{"formula": "Na2CdPbO4", "sg": "I-42m", "xc": "DFT-PBEsol", "polycrystalline shear modulus in the Voigt-Reuss-Hill approximation [GPa]": 11.76, "aggregate Young's modulus Y (VRH) [GPa]": 33.19, "stiffness matrix element C11 [GPa]": 68.78, "stiffness matrix element C12 [GPa]": 67.07, "stiffness matrix element C13 [GPa]": 52.28}
{"formula": "orthorhombic NbPd2", "sg": "Immm, #71", "xc": "PET-OMAD-S (machine-learned potential)", "polycrystalline shear modulus in the Voigt-Reuss-Hill approximation [GPa]": 81.92, "aggregate Young's modulus Y (VRH) [GPa]": 216.6, "polycrystalline Poisson's ratio ν (Hill average)": 0.322, "speed of sound (longitudinal, polycrystalline) [km/s]": 5.304, "transverse acoustic velocity vT in polycrystalline form [km/s]": 2.718, "elastic Debye temperature θD [K]": 365.4}
{"formula": "Ga5N4P", "sg": "Imm2", "xc": "GFN1-xTB (tight binding)", "polycrystalline shear modulus in the Voigt-Reuss-Hill approximation [GPa]": 47.00, "aggregate Young's modulus Y (VRH) [GPa]": 119.0, "polycrystalline Poisson's ratio ν (Hill average)": 0.266, "Vickers hardness (empirical model) [GPa]": 7.097, "speed of sound (longitudinal, polycrystalline) [km/s]": 5.478, "transverse acoustic velocity vT in polycrystalline form [km/s]": 3.094}
{"formula": "orthorhombic SrMgAgAl2", "sg": "Imm2, #44", "xc": "SevenNet-l3i5 (machine-learned potential)", "polycrystalline shear modulus in the Voigt-Reuss-Hill approximation [GPa]": 16.68, "aggregate Young's modulus Y (VRH) [GPa]": 44.76, "polycrystalline Poisson's ratio ν (Hill average)": 0.342, "speed of sound (longitudinal, polycrystalline) [km/s]": 4.235, "transverse acoustic velocity vT in polycrystalline form [km/s]": 2.077, "elastic Debye temperature θD [K]": 242.4}
{"formula": "orthorhombic CaYAgSSe2", "sg": "Cmcm, #63", "xc": "PET-MAD-S 1.6+D3(BJ) (machine-learned potential)", "polycrystalline shear modulus in the Voigt-Reuss-Hill approximation [GPa]": 23.85, "aggregate Young's modulus Y (VRH) [GPa]": 62.51, "polycrystalline Poisson's ratio ν (Hill average)": 0.310, "speed of sound (longitudinal, polycrystalline) [km/s]": 4.104, "transverse acoustic velocity vT in polycrystalline form [km/s]": 2.153, "elastic Debye temperature θD [K]": 252.2}
{"formula": "triclinic AuSeCl", "sg": "P-1, #2", "xc": "optPBE-vdW", "polycrystalline shear modulus in the Voigt-Reuss-Hill approximation [GPa]": 7.78, "aggregate Young's modulus Y (VRH) [GPa]": 20.41, "polycrystalline Poisson's ratio ν (Hill average)": 0.311}
{"formula": "hexagonal FrLuTe2", "sg": "P63/mmc, #194", "xc": "PET-MAD-S 1.6 (machine-learned potential)", "polycrystalline shear modulus in the Voigt-Reuss-Hill approximation [GPa]": 16.78, "aggregate Young's modulus Y (VRH) [GPa]": 41.80, "stiffness matrix element C11 [GPa]": 51.16, "stiffness matrix element C12 [GPa]": 14.08, "stiffness matrix element C13 [GPa]": 16.32, "stiffness matrix element C33 [GPa]": 50.83}
{"formula": "rhombohedral ZrGe3Si2N8", "sg": "R-3m, #166", "xc": "DFT-PBEsol", "polycrystalline shear modulus in the Voigt-Reuss-Hill approximation [GPa]": 151.7, "aggregate Young's modulus Y (VRH) [GPa]": 374.1, "stiffness matrix element C11 [GPa]": 475.0, "stiffness matrix element C12 [GPa]": 133.5, "stiffness matrix element C13 [GPa]": 118.0}
{"formula": "tetragonal Ca4La4IrRu", "sg": "I4/mmm, #139", "xc": "PET-OMAD-S (machine-learned potential)", "polycrystalline shear modulus in the Voigt-Reuss-Hill approximation [GPa]": 13.30, "aggregate Young's modulus Y (VRH) [GPa]": 35.79, "frequency of the highest optical mode at Γ in the computed cell [cm⁻¹]": 208.9, "polycrystalline Poisson's ratio ν (Hill average)": 0.346, "speed of sound (longitudinal, polycrystalline) [km/s]": 3.439, "transverse acoustic velocity vT in polycrystalline form [km/s]": 1.670}
{"formula": "orthorhombic Zn2Cd2SSeTe2", "sg": "Fmm2, #42", "xc": "MACE-MPA-0 (machine-learned potential)", "polycrystalline shear modulus in the Voigt-Reuss-Hill approximation [GPa]": 17.32, "aggregate Young's modulus Y (VRH) [GPa]": 46.02, "frequency of the highest optical mode at Γ in the computed cell [cm⁻¹]": 243.5, "ΔH_mix relative to Cd4SSeTe2 (I-42m) and Zn4SSeTe2 (I-42m) [meV atom⁻¹]": 9.657, "polycrystalline Poisson's ratio ν (Hill average)": 0.328, "speed of sound (longitudinal, polycrystalline) [km/s]": 3.609}
{"formula": "rhombohedral CsO3Br", "sg": "R3m, #160", "xc": "DFT-PBEsol", "polycrystalline shear modulus in the Voigt-Reuss-Hill approximation [GPa]": 10.63, "aggregate Young's modulus Y (VRH) [GPa]": 26.68, "stiffness matrix element C11 [GPa]": 38.76, "stiffness matrix element C12 [GPa]": 12.47, "stiffness matrix element C13 [GPa]": 9.87}
{"formula": "cubic Ba2YPdO6", "sg": "Fm-3m, #225", "xc": "MACE-MPA-0 (machine-learned potential)", "polycrystalline shear modulus in the Voigt-Reuss-Hill approximation [GPa]": 54.68, "aggregate Young's modulus Y (VRH) [GPa]": 141.1, "stiffness matrix element C11 [GPa]": 215.3, "stiffness matrix element C12 [GPa]": 60.07, "stiffness matrix element C44 [GPa]": 43.13, "polycrystalline Poisson's ratio ν (Hill average)": 0.290}
{"formula": "orthorhombic cobalt monoboride", "sg": "Cmcm, #63", "xc": "PET-OMAD-S (machine-learned potential)", "polycrystalline shear modulus in the Voigt-Reuss-Hill approximation [GPa]": 141.8, "aggregate Young's modulus Y (VRH) [GPa]": 368.8, "polycrystalline Poisson's ratio ν (Hill average)": 0.301, "speed of sound (longitudinal, polycrystalline) [km/s]": 8.054, "transverse acoustic velocity vT in polycrystalline form [km/s]": 4.300, "elastic Debye temperature θD [K]": 728.9, "measured": "CoB (Pnma): Debye temperature 696 K (calorimetric, low-temperature specific heat)"}
{"formula": "rhombohedral Ag2TlBiCl6", "sg": "R3, #146", "xc": "DFT-PBEsol", "polycrystalline shear modulus in the Voigt-Reuss-Hill approximation [GPa]": 4.28, "aggregate Young's modulus Y (VRH) [GPa]": 12.25, "stiffness matrix element C11 [GPa]": 36.57, "stiffness matrix element C12 [GPa]": 28.83, "stiffness matrix element C13 [GPa]": 25.45, "stiffness matrix element C33 [GPa]": 33.90}
{"formula": "Zr5MoN6", "sg": "P-3m1", "xc": "PET-OMAD-S (machine-learned potential)", "polycrystalline shear modulus in the Voigt-Reuss-Hill approximation [GPa]": 110.2, "aggregate Young's modulus Y (VRH) [GPa]": 289.1, "stiffness matrix element C11 [GPa]": 383.4, "stiffness matrix element C12 [GPa]": 183.3, "stiffness matrix element C13 [GPa]": 200.0, "stiffness matrix element C33 [GPa]": 365.4}
{"formula": "BaSrCu2Cr2As4", "sg": "C222", "xc": "SevenNet-l3i5 (machine-learned potential)", "polycrystalline shear modulus in the Voigt-Reuss-Hill approximation [GPa]": 20.87, "aggregate Young's modulus Y (VRH) [GPa]": 55.50, "frequency of the highest optical mode at Γ in the computed cell [cm⁻¹]": 234.2, "ΔH_mix relative to BaCuCrAs2 (I-4m2) and SrCuCrAs2 (I-4m2) [meV atom⁻¹]": 5.196, "polycrystalline Poisson's ratio ν (Hill average)": 0.330, "speed of sound (longitudinal, polycrystalline) [km/s]": 3.732}
{"formula": "monoclinic MnZnP2O7", "sg": "C2, #5", "xc": "SevenNet-l3i5 (machine-learned potential)", "polycrystalline shear modulus in the Voigt-Reuss-Hill approximation [GPa]": 41.38, "aggregate Young's modulus Y (VRH) [GPa]": 110.7, "polycrystalline Poisson's ratio ν (Hill average)": 0.338, "speed of sound (longitudinal, polycrystalline) [km/s]": 6.624, "transverse acoustic velocity vT in polycrystalline form [km/s]": 3.277, "elastic Debye temperature θD [K]": 484.8}
{"formula": "hexagonal HfZrNi4Al2", "sg": "P-6m2, #187", "xc": "PET-OMat-S (machine-learned potential)", "polycrystalline shear modulus in the Voigt-Reuss-Hill approximation [GPa]": 63.06, "aggregate Young's modulus Y (VRH) [GPa]": 165.9, "stiffness matrix element C11 [GPa]": 241.7, "stiffness matrix element C12 [GPa]": 112.3, "stiffness matrix element C13 [GPa]": 99.40, "stiffness matrix element C33 [GPa]": 241.3}
{"formula": "cubic Cu3HgAl8", "sg": "Pm-3m, #221", "xc": "PET-OMat-S (machine-learned potential)", "polycrystalline shear modulus in the Voigt-Reuss-Hill approximation [GPa]": 37.48, "aggregate Young's modulus Y (VRH) [GPa]": 98.23, "frequency of the highest optical mode at Γ in the computed cell [cm⁻¹]": 312.3, "ΔH_mix relative to HgAl2 (Fm-3m) and CuAl2 (Fm-3m) [meV atom⁻¹]": -1.176, "polycrystalline Poisson's ratio ν (Hill average)": 0.310, "speed of sound (longitudinal, polycrystalline) [km/s]": 5.271}
{"formula": "VInBiF6", "sg": "P3", "xc": "DFT-PBEsol", "polycrystalline shear modulus in the Voigt-Reuss-Hill approximation [GPa]": 8.37, "aggregate Young's modulus Y (VRH) [GPa]": 21.41, "stiffness matrix element C11 [GPa]": 52.09, "stiffness matrix element C12 [GPa]": 33.94, "stiffness matrix element C13 [GPa]": 8.10, "stiffness matrix element C33 [GPa]": 8.68}
{"formula": "AuGaTe2", "sg": "I-42d", "xc": "DFT-PBEsol", "polycrystalline shear modulus in the Voigt-Reuss-Hill approximation [GPa]": 20.45, "aggregate Young's modulus Y (VRH) [GPa]": 54.58, "stiffness matrix element C11 [GPa]": 72.95, "stiffness matrix element C12 [GPa]": 47.06, "stiffness matrix element C13 [GPa]": 46.18, "stiffness matrix element C33 [GPa]": 69.62}
{"formula": "cubic MgScZnNi", "sg": "F-43m, #216", "xc": "PET-OMat-S (machine-learned potential)", "polycrystalline shear modulus in the Voigt-Reuss-Hill approximation [GPa]": 31.87, "aggregate Young's modulus Y (VRH) [GPa]": 84.55, "stiffness matrix element C11 [GPa]": 104.8, "stiffness matrix element C12 [GPa]": 69.42, "stiffness matrix element C44 [GPa]": 47.28, "polycrystalline Poisson's ratio ν (Hill average)": 0.327}
{"formula": "trigonal Sr3Se2Te", "sg": "P-3m1, #164", "xc": "PET-OMat-S+D3(BJ) (machine-learned potential)", "polycrystalline shear modulus in the Voigt-Reuss-Hill approximation [GPa]": 26.73, "aggregate Young's modulus Y (VRH) [GPa]": 66.01, "stiffness matrix element C11 [GPa]": 74.20, "stiffness matrix element C12 [GPa]": 21.08, "stiffness matrix element C13 [GPa]": 28.93, "stiffness matrix element C33 [GPa]": 67.29}
{"formula": "Cd4ZnHgSe6", "sg": "Cm", "xc": "PET-OMAD-S (machine-learned potential)", "polycrystalline shear modulus in the Voigt-Reuss-Hill approximation [GPa]": 16.16, "aggregate Young's modulus Y (VRH) [GPa]": 43.96, "frequency of the highest optical mode at Γ in the computed cell [cm⁻¹]": 205.2, "ΔH_mix relative to Cd2HgSe3 (P3m1) and Cd2ZnSe3 (P3m1) [meV atom⁻¹]": -1.370, "polycrystalline Poisson's ratio ν (Hill average)": 0.360, "speed of sound (longitudinal, polycrystalline) [km/s]": 3.493}